Computed values

Crystal	Space group	System	Functional	Remark	Result
ScGaN2	Cm	Al substituting for Ga (site 2 of 2), 1 in 8	DFT (r2SCAN)	-	unit cell dimension a 11.40 Å; b 3.376 Å; c-axis length 6.065 Å; mean dopant-site bond length (CN = 4) 1.930 Å; relative change in volume per atom -0.402 %
Sr₃Pt₄Zn₄	I4̄2m	neutral v(Zn) defect, 33-atom supercell	hybrid DFT (HSE06)	-	near-Fermi-level density of states (DOS, window half-width ≈ 0.4 eV) 0.311 states/eV per atom
WP2	C2/m	Sc substituting for W, 25% Sc	DFT (PBEsol)	doubtful: the average over energy may be far from the value at the Fermi level itself, and can even change the other way	near-Fermi-level density of states (DOS, window half-width ≈ 0.4 eV) 0.281 states/eV per atom
CaIrGa₄	Pmma	(001) slab, film thickness 13.8 Å	r2SCAN+SOC	-	near-Fermi-level density of states (DOS, window half-width ≈ 0.2 eV) 0.391 states/eV per atom
RhSbSe4	C2/m	sheet, 4 layers	rVV10	-	IP 5.45 eV
lutetium trifluoride (LuF₃)	Pm3̄m	Cl(F) defect, substitution level 1/24	SevenNet-l3i5 (machine-learned potential)	-	energy of substitution 2.93 eV
Ir₂PdNi	R3̄m	-	vdW-DF-cx	-	calculated bandgap energy 0.00 eV
PdNi₆	R3̄m	(112̄0) slab, film thickness 5.0 Å	DFT (PBEsol)	-	net magnetization 0.65 μB/atom